Al₀.₄₃₇₅In₀.₅₆₂₅As/In₀.₈₇₅Al₀.₁₂₅As₀.₄₃₇₅P₀.₅₆₂₅ (substrate: AlAs₀.₄₃₇₅Sb₀.₅₆₂₅(110)) was studied in HSE06+SOC, where its CBM of the second layer relative to the first layer equals -0.148 eV, its VBM of the first layer relative to the second layer equals 0.070 eV, its calculated band gap of the first layer equals 1.178 eV and its calculated band gap of the second layer equals 1.100 eV.
Within r2SCAN+rVV10, I4/mmm Bi2O2Se(101) on C2/m HgCdO2(010) is found to have a separation work of 0.81 J/m², a minimum interfacial distance of 2.22 Å and an interfacial dipole of -0.01 eV.
Within r2SCAN+rVV10, SrPd₂(111)/HfSe₂(0001) is found to have a minimum interfacial distance of 2.41 Å and an interfacial dipole of -2.19 eV.
Within r2SCAN+rVV10, NbB₂(11-20)/Ag₂BaSnS₄(010) is found to have a minimum interfacial distance of 1.83 Å and an interfacial dipole of -0.26 eV.